{"compound": "rutile titanium(IV) oxide", "space_group": "No. 136", "method": "revPBE", "remark": "doubtful: it includes the strain energy of another functional's geometry", "energy relative to the anatase structure [meV/atom]": 43.90}